First-principles data

crystal  space group  case  functional  remark  result
I4/mmm RbAgO(110) on P42/mnm SnO2(101)  -  -  r2SCAN+rVV10  -  separation work 1.11 J m⁻²; minimum interfacial distance 2.13 Å; interfacial dipole -4.32 eV
fcc La  Fm-3m  -  r2SCAN  -  work of adhesion to MgO(001) (r2SCAN) 0.29 J m⁻²; MgO(001) interface energy σ_int from r2SCAN DFT 1.51 J m⁻²; wetting ratio on MgO(001) (r2SCAN) 0.21
cubic Cu(111)/tetragonal TaO2(100)  -  -  r2SCAN+rVV10  -  separation work 1.04 J m⁻²; minimum interfacial distance 2.02 Å; ΔΦ (Cu relative to TaO2) 0.451 eV
ErSi on BeTe(001)  -  -  r2SCAN  -  areal energy density of the interface -0.0346 J m⁻²
Fe(110)–orthorhombic perovskite-type LaInO3(010) interface  -  -  r2SCAN+rVV10  -  equilibrium interface separation deq 1.66 Å
Pm-3m NiAl(110) on P42/mnm SnO2(110), fit 2  -  -  r2SCAN+rVV10 with HSE06 band edges  this method failed a lab check: a barrier's change between two metals on one substrate  n-type SBH -0.261 eV; p-type SBH 3.11 eV
cubic ZrN(100)/cubic YP(100)  -  -  r2SCAN+rVV10  -  separation work 1.28 J m⁻²; minimum interfacial distance 2.75 Å; ΔΦ (ZrN relative to YP) -1.93 eV
cubic KZnF3(100)/orthorhombic CaZrO3(010)  -  -  r2SCAN+rVV10  -  separation work 2.22 J m⁻²; minimum interfacial distance 1.92 Å; interfacial dipole 0.835 eV
tetragonal ZrAl3(001)/cubic SrTiO3(100) Schottky contact  -  -  r2SCAN+rVV10 with HSE06 band edges  this method failed a lab check: a barrier's change between two metals on one substrate  n-type SBH 0.207 eV; p-type SBH 3.13 eV
SrLa4AcGa5HfO18  No. 1  spin-restricted  r2SCAN  -  formation energy per atom -3.06 eV atom⁻¹
PbTiO3/CaSnO3 heterostructure, strained to La0.5Bi0.5ScO3 (001)  -  -  a dielectric-dependent hybrid with spin–orbit coupling  this method failed a lab check: barrier for electrons  CBO (CaSnO3 relative to PbTiO3) 0.436 eV
Mn2Fe3Si  No. 129  -  r2SCAN  -  compression modulus 136 GPa
ZrS2 on Mo0.5W0.5Se2  -  -  r2SCAN+rVV10 with HSE06 band edges  -  CBO (ZrS2 relative to Mo0.5W0.5Se2) -1.26 eV
Zn0.625Cd0.375Se/MgS heterostructure, strained to Zn0.625Cd0.375Se (001)  -  -  HSE06 with spin–orbit coupling  -  CBO (MgS relative to Zn0.625Cd0.375Se) 1.01 eV; VBO (Zn0.625Cd0.375Se relative to MgS) 1.47 eV; computed band gap Eg of Zn0.625Cd0.375Se 1.85 eV; computed band gap Eg of MgS 4.33 eV
P21/c LaTaO4(001) on Fm-3m KCl(110)  -  -  r2SCAN+rVV10 with HSE06 band edges  -  VBO (LaTaO4 relative to KCl) 0.534 eV; CBO (LaTaO4 relative to KCl) -1.06 eV
trigonal MgCl2(0001)/monoclinic ZnSiO3(110)  -  -  r2SCAN+rVV10  -  separation work 0.244 J m⁻²; minimum interfacial distance 2.91 Å; interfacial dipole -0.378 eV
MgVO2  No. 141  -  r2SCAN  -  formation energy per atom -2.59 eV atom⁻¹
monoclinic Pd5B2(201)/rhombohedral B(10-11) Schottky contact  -  -  r2SCAN+rVV10 with HSE06 band edges  this method failed a lab check: a barrier's change between two metals on one substrate  n-type SBH 1.71 eV; p-type SBH 0.347 eV
P-3m1 La2O2S(01-11) on P-3m1 Sm2O2S(01-11)  -  -  r2SCAN+rVV10  -  separation work 1.71 J m⁻²; minimum interfacial distance 2.32 Å; interfacial dipole -0.364 eV
tetragonal MnAl(001)/cubic ZnSe(100)  -  -  r2SCAN+rVV10  -  minimum interfacial distance 2.47 Å; interfacial dipole -2.36 eV
monoclinic Al2O3(100)/tetragonal AgAlS2(101)  -  -  r2SCAN+rVV10  -  separation work 0.670 J m⁻²; minimum interfacial distance 1.84 Å; interfacial dipole -1.76 eV
film of orthorhombic BaB2Se6(001) on trigonal BeF2(10-11)  -  -  r2SCAN+rVV10 with HSE06 band edges  -  VBO (BaB2Se6 relative to BeF2) 6.31 eV; CBO (BaB2Se6 relative to BeF2) -2.17 eV
rhombohedral BaNiF6(11-20)/monoclinic SrSiO3(10-1)  -  -  r2SCAN+rVV10  -  separation work 0.622 J m⁻²; minimum interfacial distance 2.49 Å; interfacial dipole 0.260 eV
hexagonal LaCu2(10-11)/hexagonal ZnO(10-10)  -  -  r2SCAN+rVV10  this method failed a lab check: work of separation  separation work 2.45 J m⁻²
Fm-3m Co(111) on P63mc GaN(0001)A  -  -  r2SCAN+rVV10  -  minimum interfacial distance 1.79 Å; interfacial dipole -0.495 eV
hexagonal BeO(10-10)/orthorhombic AlInN2(110) [wurtzite (10-10)]  -  -  r2SCAN+rVV10  -  separation work 1.01 J m⁻²; minimum interfacial distance 1.74 Å; interfacial dipole -0.315 eV
Mg2Pd5P2  P4/mmm  partner: Cu(001), face: (1 0 0)  a learned potential, on a structure that it relaxed and DFT didn't  -  ML force field W_adh for the interface with Cu(001) (MLFF-optimised structure, not re-optimised by DFT) 2.73 J m⁻²
antiperovskite Ca3SnO  No. 221  -  PBEsol  -  formation energy per atom -1.70 eV atom⁻¹
Er3Si5 on BeTe(110)  -  -  r2SCAN with HSE06 band edges  this method failed a lab check: a barrier's change between two contacts on one III–V crystal; this method failed a lab check: a barrier's change between two nitrides or other such compounds on Si or Ge; 4f levels left out  n-type SBH 1.74 eV; p-type SBH 0.670 eV
film of trigonal AlAsO4(0001) on trigonal ZrSe2(0001)  -  -  r2SCAN+rVV10 with HSE06 band edges  -  VBO (AlAsO4 relative to ZrSe2) -2.89 eV; CBO (AlAsO4 relative to ZrSe2) 2.50 eV
cubic Cr(100)/cubic MgO(100), coincidence cell 2  -  -  r2SCAN+rVV10  this method failed a lab check: work of separation  separation work 0.768 J m⁻²
Pnma PdSi(101) on Pm-3m KTaO3(110), fit 2  -  -  r2SCAN+rVV10  -  minimum interfacial distance 1.67 Å; interfacial dipole 0.852 eV